First-principles data

compound	space group	method	ΔH$_f$ [eV per atom]
In2GaAlAs4	Pm	PBE	-0.3
BiSbSe3	Pnma	PBEsol	-0.3
HfZr$_2$O$_6$	C2, #5	PBEsol	-3.2
WRuSi$_4$	C2/m, #12	BLYP	0.1